Simulation summary

When ThCI (#12) is calculated with r²SCAN, the D_calc is 7.37 g cm⁻³, the formation energy with respect to competing phases is -100 meV/atom, the atomization energy per atom is 5.97 eV per atom and the density of states at the Fermi energy is 0.17 per eV per atom.